Computed values

bilayer of GaSe-type In2SeTe (Se-In-In-Te from the bottom) sliding from AbbA BaaB to AbbA CbbC stacking, stacking order: bottom → top, anions: uppercase; LDA (remark: not checked against measurements); peak interlayer shear stress (out of AbbA CbbC stacking) 478 MPa
two-layer stack of SnS2 over GaS in parallel orientation with interlayer slip from AbbA BcA to AbbA CaB, registry given bottom first, anions in caps, strained to a shared lattice constant a; optB86b-vdW (remark: not checked against measurements); peak interlayer shear stress (out of AbbA BcA stacking) 313 MPa